DFT results

r2SCAN with HSE06 band edges predicts that tetragonal ScGeSbO6 in P42nm has a p-type Fermi-level pinning energy relative to the valence band maximum of 2.16 eV and an n-type Fermi-level limit below the conduction band edge of 0.75 eV.